| Compound | Space group | Case | Theory | Remark | Result |
|---|---|---|---|---|---|
| Ca4LaY3Te8 | R-3m, No. 166 | S_Te (next to 3 Ca, 1 La and 2 Y), substitution level 1/16 | LDA | - | electronic density of states near the Fermi level (within about 0.4 eV) 0.426 states/eV per atom |
| orthorhombic ruthenium diboride | - | - | MS1 | - | electronic density of states near the Fermi level (within about 0.4 eV) 0.219 states/eV per atom |
| AgAl6 | I4/mmm | neutral Al vacancy (site 1 of 3), 35-atom cell | HSEsol | doubtful | electronic density of states near the Fermi level (within about 0.4 eV) 0.277 states/eV per atom |
| ZrTiN | Pmmn | - | PBEsol | - | electronic density of states near the Fermi level (within about 0.4 eV) 0.694 states/eV per atom; Hill shear modulus 90.31 GPa; E_VRH 228.3 GPa; polycrystalline Poisson's ratio ν (Hill average) 0.264 |
| In6P2As3Sb | P3m1, No. 156 | neutral Sb_In (site 3 of 6), 36-atom host supercell | HSE06 | - | electronic density of states near the Fermi level (within about 0.4 eV) 0.360 states/eV per atom |
| Ti5Nb3C2N6 | Pm, No. 6 | Sn_Nb (next to 1 C and 5 N), substitution level 1/6 | r2SCAN | - | electronic density of states near the Fermi level (within about 0.4 eV) 0.406 states/eV per atom |
| MgSc4In3 | Pmma, No. 51 | neutral In_Sc (site 2 of 2), 32-atom host supercell | r2SCAN | - | electronic density of states near the Fermi level (within about 0.4 eV) 0.724 states/eV per atom |
| LaYAgZn | P4mm | Zr substituting for Y, 1 in 8 | LDA | - | electronic density of states near the Fermi level (within about 0.4 eV) 0.941 states/eV per atom |
| Y8ZnP3Te4 | R-3m | - | HISS | - | electronic density of states near the Fermi level (within about 0.4 eV) 0.309 states/eV per atom |
| ScPt9Sn2 | P4/mmm | Ge substituting for Sn, 1 in 4 | r2SCAN | - | electronic density of states near the Fermi level (within about 0.4 eV) 0.434 states/eV per atom |
| Pt3Si | C2/m, No. 12 | Au_Si, substitution level 1/8 | PBEsol | - | electronic density of states near the Fermi level (within about 0.4 eV) 0.482 states/eV per atom |
| Ti6InBi | Pm-3, No. 200 | neutral V_In, 32-atom host supercell | r2SCAN | - | electronic density of states near the Fermi level (within about 0.4 eV) 1.474 states/eV per atom |
| IrCo2 | P-3m1, No. 164 | Ni_Co (site 4 of 4), 4.17% Ni doping | r2SCAN | not the ground state | electronic density of states near the Fermi level (within about 0.4 eV) 0.893 states/eV per atom; spin polarization near the Fermi level -34.66 %; net spin magnetisation per cell 48.22 Bohr magnetons; maximum local spin moment 2.054 Bohr magnetons |
| CaPtSn | P31m, No. 157 | Ga_Sn, substitution level 1/9 | r2SCAN | - | electronic density of states near the Fermi level (within about 0.4 eV) 0.432 states/eV per atom |
| MgScMoO4 | Imma, No. 74 | - | rev-vdW-DF2 | - | electronic density of states near the Fermi level (within about 0.4 eV) 0.380 states/eV per atom |
| strontium copper oxychloride | I4/mmm, No. 139 | neutral V_Cl, 35-atom host supercell | optPBE-vdW | - | electronic density of states near the Fermi level (within about 0.4 eV) 0.098 states/eV per atom |
| Ti2WC2 | R3m, No. 160 | Mo_W, 25% Mo doping | rVV10 | - | electronic density of states near the Fermi level (within about 0.4 eV) 0.391 states/eV per atom |
| HfCuGaAl | Pmmm, No. 47 | In_Ga, substitution level 1/8 | HSE06 | - | electronic density of states near the Fermi level (within about 0.4 eV) 0.268 states/eV per atom |
| Y3Sc2SiTe5 | C2/m | - | HISS | - | electronic density of states near the Fermi level (within about 0.4 eV) 0.242 states/eV per atom |
| Ca2Ir2InSn3 | Cm, No. 8 | - | HSE12 | - | electronic density of states near the Fermi level (within about 0.4 eV) 0.297 states/eV per atom |
| ordered Ca4Mg1.5Zn1.5 | Amm2, No. 38 | - | r2SCAN | - | electronic density of states near the Fermi level (within about 0.4 eV) 0.688 states/eV per atom; E_mix (ref. Ca4Mg3 and Ca4Zn3, both I4/mmm) -9.478 meV per atom |
| ordered Mg0.5Zn0.5Ni2 | F-43m, No. 216 | neutral Ni_Zn, 24-atom host supercell | PBEsol | - | electronic density of states near the Fermi level (within about 0.4 eV) 1.050 states/eV per atom |
| ordered Mg2Hf0.5Zr0.5Pb | P4/mmm, No. 123 | - | PBEsol | - | electronic density of states near the Fermi level (within about 0.4 eV) 0.506 states/eV per atom; E_mix (ref. Mg2HfPb and Mg2ZrPb, both P4/mmm) -0.076 meV per atom |
| Pt4NaNi11 | Amm2 | close pair | r²SCAN+rVV10 | - | electronic density of states near the Fermi level (within about 0.4 eV) 1.012 states/eV per atom; spin polarization near the Fermi level -68.96 %; net spin magnetisation per cell 20.7 Bohr magnetons; maximum local spin moment 0.968 Bohr magnetons; pair interaction energy (negative = attractive) -0.340 eV |